DFT results

Crystal	Symmetry	Case	Functional	Electron affinity χ [eV]
monoclinic PbBa4At4	C2/m	(001) surface, d_slab = 10.6 Å	HSE	2.48
tetragonal Be2SrN2	I4/mcm	(100) surface, d_slab = 8.4 Å	TASK	1.34